[r2SCAN on r2SCAN+rVV10 geometries] Ru(0001), with a quarter layer of O in hcp hollows (2×2), C atom (in CH3Ga; bonded to 3 H and Ga) of reacted GaMe3 (split into CH3Ga (on Ru) and 2 × CH3 (on Ru)), coverage 0.99 per nm² (remark: other products may be lower): C Bader charge (ground state) = -0.43 e, net Bader charge of the core-ionized carbon atom, core-hole charge included = -1.21 e, extra electrons in the adsorbate's Bader volumes with the core hole relative to the ground state (overestimate of charge transfer) = 0.81
[r2SCAN on r2SCAN+rVV10 geometries] α-cristobalite SiO2(101) with 4.9 single silanols per nm², C atom (in C10H12HfLaO3; bonded to H, 2 C and La; one of 10 alike) of the adsorbed product of the step Hf-O-H* + LaCp3 → Hf-O-La(C5H5)2* + CpH (earlier: HfCl4 binds at O-H and loses Cl as HCl, then H2O replaces the grafted group's Cl with OH, releasing HCl (three times)), coverage 0.61 per nm² (remark: the product may have lower forms): C Bader charge (ground state) = -0.26 e, range of initial-state C 1s core-level shifts among like atoms (max − min) = 0.07 eV
[r2SCAN on r2SCAN+rVV10 geometries] clean Mo(110) surface, C atom (in C12H11Mo; bonded to H, 2 C and Mo, and to Mo of the surface; C-C 1.43 to 1.47 Å, C-Mo 2.47 Å, C-surface Mo 2.70 Å) of reacted Mo(C6H6)2 (split into C12H11Mo (on Mo) and H (on Mo)), coverage 0.89 per nm² (remark: other products may be lower): C Bader charge (ground state) = -0.26 e, net Bader charge of the core-ionized carbon atom, core-hole charge included = -1.25 e, extra electrons in the adsorbate's Bader volumes with the core hole relative to the ground state (overestimate of charge transfer) = 0.87
[DFT-r2SCAN] monoclinic HfO₂ in P2₁/c, C_O, charge +4, on the O site with 3 Hf at 2.04 to 2.14 Å, atom: C with 2 O at 1.31 to 1.33 Å and 2 Hf at 2.38 to 2.62 Å, part of the defect: net Bader charge on C in the ground state = 1.15 e
[r2SCAN on r2SCAN+rVV10 geometries] hydroxylated α-Al2O3(0001), with 15.3 bridging OH per nm², C atom (in C2H6AlO; bonded to 2 H, C and Al) of the adsorbed product of the step O-AlEt2* + H2O → O-AlEt(OH)* + C2H6 (earlier: AlEt3 monomer binds at O-H and loses Et as C2H6), coverage 0.73 per nm² (remark: the product may have lower forms): C Bader charge (ground state) = -0.61 e, net Bader charge of the core-ionized carbon atom, core-hole charge included = -1.29 e, extra electrons in the adsorbate's Bader volumes with the core hole relative to the ground state (overestimate of charge transfer) = 0.10
[DFT-r2SCAN] RuAl in Pm3̄m, C trapped at a vacancy of Al, C next to 4 Ru and 1 Al: Bader charge on C = -0.92 e, C Bader volume = 9.5 Å³
[DFT-r2SCAN] 4H-SiC, Oᵢ-B_C, 4H polytype, charge -1, on the C site with 4 Si at 1.89 Å: C Bader charge averaged over 3 atoms located 3.1 Å from the center of the defect = -2.75 e, C Bader charge averaged over 2 atoms located 3.4 Å from the center of the defect = -2.77 e, atoms-in-molecules (AIM) charge of one carbon atom 3.5 Å from the defect's center = -2.72 e, atoms-in-molecules (AIM) charge of one silicon atom 4.2 Å from the defect's center = 2.77 e
[r2SCAN on r2SCAN+rVV10 geometries] chlorine-passivated Si(100)-2×1 surface with a single Cl on every dimer atom, C atom (in C2H4O; bonded to H, O and C, and to Si of the surface) of reacted MeCHO (inserted into a surface Si-Si bond), coverage 0.85 per nm² (remark: other products may be lower): C Bader charge (ground state) = -0.20 e, net Bader charge of the core-ionized carbon atom, core-hole charge included = -0.86 e, extra electrons in the adsorbate's Bader volumes with the core hole relative to the ground state (overestimate of charge transfer) = 0.39
[r2SCAN on r2SCAN+rVV10 geometries] bare TiN (100) substrate, C atom (in C5H2F5O2; bonded to 2 C and O; one of 2 alike) of reacted hexafluoroacetylacetone (enol) (split into C5H2F5O2 (on Ti) and F (on Ti)), coverage 0.86 per nm² (remark: other products may be lower): C Bader charge (ground state) = 0.71 e, net Bader charge of the core-ionized carbon atom, core-hole charge included = -0.67 e, extra electrons in the adsorbate's Bader volumes with the core hole relative to the ground state (overestimate of charge transfer) = 0.73
[r2SCAN on r2SCAN+rVV10 geometries] clean Rh(111) surface, C atom (in CH3Ga; bonded to 3 H and Ga) of reacted GaMe3 (split into CH3Ga (on Rh) and 2 × CH3 (on Rh)), coverage 1.01 per nm² (remark: other products may be lower): C Bader charge (ground state) = -0.34 e, net Bader charge of the core-ionized carbon atom, core-hole charge included = -1.21 e, extra electrons in the adsorbate's Bader volumes with the core hole relative to the ground state (overestimate of charge transfer) = 0.81